HSE06//r²SCAN+rVV10 gives the removal of one surface atom as SiCl2(g) on Si(100)-(2×1), with one H on each dimer atom, after replacing 6.8 H per nm² by Cl (1.18 nm² cell) (remark: not checked against measurements; an upper bound) a removal energy (at the easiest site found, with any ligands taken from the surface) of 5.15 eV.